Computed values

r2SCAN run on tetragonal AuFeY₂ in P4/mmm, (001) in-plane biaxial strain of -1.5% (remark: doubtful) finished: net moment = 0.5 μB per atom